[SevenNet-l3i5 (machine-learned potential)] CdHgZn₂S₄ [No. 156], 30% unlike-species pairs, P3m1 ordering: compression modulus = 59 GPa
[r2SCAN meta-GGA] γ-MoC [No. 187], strained +2.25% in shear between [1-100] and [11-20]: lowest optical-branch frequency at the BZ center (negative for an imaginary mode) = 509.2 cm⁻¹
[HSE06@PBE] TlBiS₂ [No. 166], ε_biax = +0.75% in the (0001) plane: calculated minimum direct energy gap = 0.872 eV; vs observed: unstrained TlBiS2 (R-3m): band gap 0.4 eV
[DFT (PBE)] Zn₂SSe [No. 156], ε_biax = +1.5% in the (0001) plane: V/N = 22.4 A^3/atom
[PBE0] Lu₂Si₃N₄O₃ [No. 113], at the lattice parameters of La₂Si₃N₄O₃: calculated minimum direct energy gap = 5.202 eV
[DFT-LDA] LiScZr₂O₆ [No. 12]: heat of formation = -3.50 eV atom⁻¹
[MACE-MPA-0 (machine-learned potential)] Mo₉PtCoCu [No. 99]: VRH shear modulus G = 46.42 GPa, Young's modulus (Voigt–Reuss–Hill average) = 130.8 GPa, elastic stiffness constant C11 = 278.6 GPa, elastic stiffness constant C12 = 207.0 GPa, elastic stiffness constant C13 = 228.3 GPa, elastic stiffness constant C33 = 255.4 GPa
[DFT (PBE)] KGdSeTe [No. 160]: calculated energy gap = 0.82 eV
[MACE-MPA-0 (machine-learned potential)] Al₃AsSb₂ [No. 156]: elastic stiffness constant C44 = 23.40 GPa
[optB88-vdW] ZrSiN2O [Cc]: calculated energy gap = 3.24 eV
[DFT (PBE)] In₃Ga₅Se₈, nanosheet, +2% equibiaxial in-plane strain: electron affinity χ = 4.13 eV
[DFT (PBE)] zinc-blende ZnSe [No. 216], under biaxial strain of -4.5% in the (001) plane, other dimensions fixed: elastic strain energy = 42.85 meV per atom, direction-averaged in-plane stress σ_ip (positive for tension) = -6.965 GPa
[revPBE+D3(BJ)] CaZnAsI [No. 156] (remark: doubtful: it includes the strain energy of another functional's geometry): heat of formation = -0.73 eV atom⁻¹
[DFT-LDA] tetrataenite (NiFe): DOS within ~0.2 eV of E_F = 0.702 states/eV per atom, mean Fermi velocity ⟨v_F⟩ = 4.077 10⁵ m/s, electron spin polarization in an energy window around E_F = -32.45 %, largest on-site spin moment = 2.537 μ_B; vs observed: Fe0.5Ni0.5 (alloy, Fm-3m): ordered moment 2.54 μB (single crystal, for Fe, 300 K, disordered, neutron scattering)
[DFT (PBEsol)] SnGe₁₁ [No. 156]: heat of formation = 0.04 eV atom⁻¹
[DFT (PBE)] LaNiGa2 [Cmmm], +1.2% uniaxial strain along [010]: maximum first-shell bond length around gallium = 2.590 Å, average lateral strain = -0.329 %